Computed values

Calculations on a Zn atom (bonded to 4 O; 3.51 Å from the defect) at interstitial H (charge +1; as a hydroxyl; nearest metals Zn at 2.4 Å, In at 2.7 Å, In at 2.9 Å, Zn at 2.9 Å and In at 2.9 Å) in InGaZnO4 (amorphous) with LAK on r²SCAN geometries (remark: such values missed their lab check; a learned potential made the glass; includes a lasting rearrangement of the glass) yield a quadrupole coupling C_Q of ⁶⁷Zn of 32.2 MHz.